Calculated properties

PET-MAD-S 1.6 (machine-learned potential) run on Sn2Si4C5Ge (space group No. 6), Al replacing Sn (4-fold site), 1 in every 4 substituted finished: substitution energy E_sub = -1.39 eV
PBE+D3 run on L12 Cu3Au (space group No. 221), neutral Cu-on-Au antisite, 32 atoms per supercell finished: electronic DOS in a window of about ±0.4 eV centered on the Fermi energy = 0.270 states/eV per atom
RPBE run on zirconium titanate (ZrTiO4) (space group No. 13), vanadium replacing Zr, 1 in every 6 substituted finished: total magnetic moment per cell = 1 μB, max. atomic spin moment ms = 0.906 μB
LAK run on Ta3Nb3P4N2 (space group No. 5) (remark: doubtful: it includes the strain energy of another functional's geometry) finished: E_form = -0.82 eV per atom
DFT-r2SCAN run on TiSiGe (space group F222), (110) surface, 4.2 Å film (remark: doubtful: it includes the strain energy of another functional's geometry) finished: E_surf = 1.72 J/m2
r2SCAN+rVV10 run on TaWS2Se2 (space group No. 156) finished: electronic DOS in a window of about ±0.4 eV centered on the Fermi energy = 0.336 states/eV per atom
optB86b-vdW run on ZrTiN2(010) surface (space group No. 59), 8.9 Å thick film finished: electron work function = 2.69 eV
DFT-PBEsol run on VRuSi (space group No. 216) finished: a-axis lattice constant = 5.659 Å, crystallographic density Dx = 6.600 g/cc, mean nearest-neighbour distance = 2.450 Å, minimum distance between any two atoms = 2.450 Å
DFT-r2SCAN run on C (space group Fd-3m), (111) surface, 14.4 Å film, hydrogen-capped (remark: doubtful: it includes the strain energy of another functional's geometry) finished: E_surf with the bulk solid and H2 molecules as reference states = -0.950 J/m2
DFT-PBEsol run on CdZnTe2(110) surface (space group No. 122), 6.7 Å thick film finished: ionisation energy = 5.26 eV
DFT-r2SCAN run on MnP-type platinum silicide, neutral Si vacancy, in the silicon-rich limit, using a cell of 32 atoms finished: ΔEf = 0.55 eV
r2SCAN+SOC run on SrPtZnGa(11-20) surface (space group No. 160), 10.9 Å thick film (remark: doubtful: it includes the strain energy of another functional's geometry) finished: E_surf = 0.97 J/m2